Simulation summary

Within r2SCAN, tetragonal actinium oxychloride (P4/nmm) is found to have a lattice thermal conductivity in its best direction at 300 K by the Boltzmann equation in r2SCAN of 7.14 W/(m K).

GaVO4 (Cmcm) (temperature: 300) was studied in r2SCAN, where its lattice thermal conductivity in its best direction at 300 K by the Boltzmann equation in r2SCAN equals 15.22 W/(m K), its mean lattice thermal conductivity with one isotope of each element at 300 K by the Boltzmann equation in r2SCAN equals 12.77 W/(m K), its share of the heat-carrying phonons' scattering that is by four-phonon collisions at 300 K by the Boltzmann equation in r2SCAN equals 3.7 %, its free path beyond which half of the heat is carried at 300 K by the Boltzmann equation in r2SCAN equals 55.1 nm, its lattice thermal conductivity along a at 300 K by the Boltzmann equation in r2SCAN equals 15.22 W/(m K) and its lattice thermal conductivity along b at 300 K by the Boltzmann equation in r2SCAN equals 11.80 W/(m K).

Within r2SCAN, monoclinic MgZn2Te3 (Cc) is found to have a lattice thermal conductivity in its best direction at 300 K by the Boltzmann equation in r2SCAN of 12.77 W/(m K).

hexagonal actinium mononitride (P6_3mc) (temperature: 300, grain: 2) was studied in r2SCAN+rVV10, where its lattice thermal conductivity in its best direction at 300 K by the Boltzmann equation in r2SCAN equals 26.71 W/(m K), its mean lattice thermal conductivity with one isotope of each element at 300 K by the Boltzmann equation in r2SCAN equals 22.21 W/(m K), its share of the heat-carrying phonons' scattering that is by four-phonon collisions at 300 K by the Boltzmann equation in r2SCAN equals 5.2 %, its free path beyond which half of the heat is carried at 300 K by the Boltzmann equation in r2SCAN equals 49.6 nm, its lattice thermal conductivity along a at 300 K by the Boltzmann equation in r2SCAN equals 19.93 W/(m K) and its lattice thermal conductivity along b at 300 K by the Boltzmann equation in r2SCAN equals 19.93 W/(m K).

monoclinic Y2GeTe4 (C2/m) was studied in r2SCAN+rVV10, where its lattice thermal conductivity in its best direction at 300 K by the Boltzmann equation in r2SCAN equals 1.00 W/(m K).

monoclinic Ca2VN3 (C2/c) was studied in r2SCAN, where its lattice thermal conductivity in its best direction at 300 K by the Boltzmann equation in r2SCAN equals 3.49 W/(m K).

Within r2SCAN, monoclinic Ca2P2Se6 (P2_1/c) is found to have a lattice thermal conductivity in its best direction at 300 K by the Boltzmann equation in r2SCAN of 0.99 W/(m K).

Within r2SCAN, tetragonal SrZnCl4 (I4_1/a) is found to have a lattice thermal conductivity in its best direction at 300 K by the Boltzmann equation in r2SCAN of 1.48 W/(m K).

Within r2SCAN+rVV10, tetragonal Ra4Bi2O (I4mm) is found to have a lattice thermal conductivity in its best direction at 300 K by the Boltzmann equation in r2SCAN of 1.07 W/(m K).

Al2Te2Se (Imm2) was studied in r2SCAN+rVV10, where its lattice thermal conductivity in its best direction at 300 K by the Boltzmann equation in r2SCAN equals 9.66 W/(m K).

Within r2SCAN, monoclinic InAl2P3 (Cc) is found to have a lattice thermal conductivity in its best direction at 300 K by the Boltzmann equation in r2SCAN of 26.18 W/(m K).

Within r2SCAN, tetragonal Sc7In3N2 (I4/mmm) (temperature: 300, grain: 20) (remark: without scattering by electrons; metallic, and in good metals electrons carry most of the heat; the lattice part leaves out scattering by electrons, so may be too high) is found to have a lattice thermal conductivity in its best direction at 300 K by the Boltzmann equation in r2SCAN of 11.35 W/(m K), a mean lattice thermal conductivity with one isotope of each element at 300 K by the Boltzmann equation in r2SCAN of 8.57 W/(m K), a lattice thermal conductivity along a at 300 K by the Boltzmann equation in r2SCAN of 11.35 W/(m K), a lattice thermal conductivity along b at 300 K by the Boltzmann equation in r2SCAN of 11.35 W/(m K) and a lattice thermal conductivity along c at 300 K by the Boltzmann equation in r2SCAN of 2.94 W/(m K).